DFT results

When the gas-phase oxidative addition Ru(Me-amd)2(CO) + HI → RuH(Me-amd)2I(CO) (Me-amd: N,N'-dimethylacetamidinate) is calculated with PBE0-D3(BJ)//ωB97X-D3(BJ) (remark: the same calculation in ωB97M-V missed its lab check on activation energies), the H(TS) − ΣH(isolated starting reactants) at 298 K for step 2 of 2 on the singlet path is -69.0 kJ mol⁻¹. When substitutional Fe on the Ti site in rutile (TiO₂) (net spin 3 μB at charge +1 and 4 μB at charge 0) is calculated with HISS (remark: one charge is never the lowest (negative U); the spin is unsure; depends on the cell's size; from an extrapolated curve; such values missed their lab check), the relaxation energy in charge state +1, from the equilibrium geometry of charge state 0 is 1.10 eV and the S (q = +1, from the q = 0 geometry) is 26. When a Zn atom (with a share of the trapped electrons; neighbours O at 1.87 and 2.00 Å; nearest metal Zn at 2.35 Å; 1.99 Å from the defect) at an O vacancy holding one H (charge -1; as H on metal; the missing O was bonded to 1 In and 3 Zn; nearest metals Zn at 1.9 Å, Zn at 2.0 Å, Zn at 2.1 Å, In at 2.6 Å and Zn at 3.1 Å) in amorphous indium zinc oxide with an atomic In:Zn ratio of 1:5 is calculated with HSE06 ΔSCF on r2SCAN geometries (remark: not checked against measurements; a learned potential made the glass; metals trap two of the electrons, and in HSE06 such forms are almost never as stable as charge +1; without the cell's charged background, about 0.2 eV higher per unit of positive charge), the Zn 2p binding energy relative to the average for zinc in the defect-free film is 0.51 eV. We ran optB86b-vdW on a bilayer of GaSe-type Ga2SSe (Se-Ga-Ga-S from the bottom) on HfS2 sliding from AbC AccA to AbC BaaB stacking (sites lettered from the bottom, anions in capitals, strained to a common lattice) (remark: not checked against measurements) and found that its lattice constant a is 3.648 Å, its change in the electrostatic potential step (top vacuum minus bottom vacuum) is -69.4 mV and its switchable out-of-plane polarization P_2D (half the absolute change in dipole per area) is 0.307 pC/m.